Simulation summary

Compound	Case	Method	Remark	Energetically favored charge state with E_F at the VBM of silicon [e]	Most stable charge state for a Fermi level at the Si conduction-band edge [e]
interstitial O in the SiO2/Si(111) interface region	host a-SiO2, depth from interface 1: 6.2 Å, bonded neighbors: 2 Si at q = 0, 2 Si at q = -2	HISS	one site in one model; shallow levels aren't counted; includes a wider rearrangement of the stack; the defect moves or rebonds away from this site; its depth differs with its charge	0.00	-2